DFT results

| Compound | Space group | Theory | CIELAB lightness | a* coordinate in CIELAB color space | CIELAB b* (+ yellow, − blue) | C* value in CIELAB color space |
|---|---|---|---|---|---|---|
| YLa$_2$S$_3$ | P$\bar{3}$m1 | r2SCAN meta-GGA | 73 | 16 | 25 | 30 |
| Ba2MgAu6Si | R-3m | r2SCAN meta-GGA | 78 | 4 | -1 | 4 |
| Ru$_6$V$_7$B$_8$ | P6/m | r2SCAN meta-GGA | 81 | 0.00 | 0.00 | 0.00 |
| InCaCs$_2$Sb$_2$ | Ibam | r²SCAN+rVV10 | 63 | 4 | -4 | 5 |
| CaMg5Ag6 | Immm | r2SCAN meta-GGA | 94 | -1 | 1 | 2 |
| Mo$_2$W$_3$Nb | Imma | r2SCAN meta-GGA | 79 | 2 | 1 | 3 |
| NiIrSn2 | Pnnm | r2SCAN meta-GGA | 77 | 0.00 | 9 | 9 |
| NiBaSi$_2$ | Pmmn | r2SCAN meta-GGA | 71 | 2 | 0.00 | 2 |
| GaIr$_2$LaP | P4/nmm | r2SCAN meta-GGA | 73 | 3 | 2 | 4 |
| Au$_2$AgPd$_5$ | Pbam | r2SCAN meta-GGA | 82 | 1 | 5 | 5 |
| Ni | R$\bar{3}$m | r2SCAN meta-GGA | 87 | 0.00 | 1 | 1 |
| YZr2Zn6 | P6/mmm | r2SCAN meta-GGA | 74 | 1 | 9 | 9 |
| Sc2Ni5GaB2 | P4/mbm | r2SCAN meta-GGA | 73 | 3 | 5 | 5 |
| InZrSc$_2$O | P4/mmm | r2SCAN meta-GGA | 78 | 4 | -2 | 4 |
| W$_2$TaTi | F$\bar{4}$3m | r2SCAN meta-GGA | 77 | -2 | 2 | 3 |
| Sc4PtZnGa2 | R-3m | r2SCAN meta-GGA | 74 | 1 | 1 | 2 |
| AlPd$_6$Te | P4/mmm | r2SCAN meta-GGA | 83 | 1 | 1 | 1 |
| Sc3Mg5 | Im-3m | r2SCAN meta-GGA | 78 | 5 | 3 | 6 |
| NiCoLa | P$\bar{6}$m2 | r2SCAN meta-GGA | 81 | -1 | 1 | 1 |
| YbRa$_2$B$_6$O$_{12}$ | R$\bar{3}$ | r2SCAN meta-GGA | 30 | 2 | -2 | 3 |
| ordered Ta$_{0.5}$Nb$_{0.5}$B$_2$ | Immm | r2SCAN meta-GGA | 87 | -2 | 3 | 3 |
| Al$_3$MoTi$_2$ | Cmmm | r2SCAN meta-GGA | 78 | 1 | 2 | 2 |
| Ag$_6$YGe$_2$ | P4/mmm | r2SCAN meta-GGA | 82 | -1 | 13 | 13 |
| MgBi2 | Cmcm | r²SCAN+rVV10 | 81 | 2 | 0.00 | 2 |
| Y2Mg3In4 | Cmce | r2SCAN meta-GGA | 82 | 0.00 | 1 | 1 |
| Al$_2$CuPd$_3$Hf$_2$ | P3m1 | r2SCAN meta-GGA | 69 | -3 | -5 | 5 |
| Sn$_2$Cu | Pnma | r2SCAN meta-GGA | 92 | -1 | 2 | 2 |
| Ru$_4$YP$_2$ | P4$_2$/mnm | r2SCAN meta-GGA | 82 | -1 | 4 | 4 |
| Ni$_4$YSi | Cmmm | r2SCAN meta-GGA | 82 | 0.00 | 7 | 7 |
| NiWSi | Pnma | r2SCAN meta-GGA | 76 | -2 | 0.00 | 2 |
| Zn$_3$Pd$_2$Y$_2$ | C2/m | r2SCAN meta-GGA | 82 | 0.00 | 8 | 8 |
| CuAgGa | C2/m | r2SCAN meta-GGA | 86 | 1 | 3 | 3 |